Calculated properties

When Al5Ga2P5As2 (Cm) is calculated with N12, the theoretical maximum gap around the Fermi energy is 1.553 eV and the theoretical gap between the highest occupied and lowest unoccupied levels is 1.553 eV.

We ran DFT (PBEsol) on the (11-20) surface plane of Co5Ir2 (R-3m) (d_slab = 6.5 Å) and found that its WF is 4.66 eV.

We ran r2SCAN meta-GGA on a substitutional Br dopant (site 2 of 2) in 4H-germanium (1 out of 32) (remark: doubtful: the cell, or its vacuum, may be too small for this result) and found that its theoretical maximum gap around the Fermi energy is 0.324 eV.

When the (11-20) surface plane of RhBaTeO6 (P312) (d_slab = 10.5 Å) is calculated with WC, the EA is 4.93 eV.